At the hybrid DFT (HSE06) level, interstitial H in amorphous In-Ga-Zn-O with an In:Ga:Zn atomic ratio of 1:1:2 (mean over 6 sites with 2 In + 1 Zn around the hydroxyl's O) (remark: a learned potential made the glass; not checked against measurements) shows a lowest one-hop O–O proton transfer barrier, q = +1 of 0.66 eV.
At the r²SCAN+rVV10 level, a surface Ni atom (bonded to 6 Al and 4 Ni, and to B of the adsorbate; 0.1 Å below the adsorbate-free surface's top heavy atom) beside intact adsorbed BCl3 on clean NiAl(110) (coverage 1.08 per nm²) shows a smallest bond length d(Ni–Al) of 2.42 Å, a d_max(Ni–Al) of 2.49 Å, a lower end of the Ni–Ni bond-length range of 2.79 Å, a maximum Ni–Ni bond length of 2.95 Å and an interatomic distance of the Ni-B bond (substrate to adsorbate) of 2.02 Å.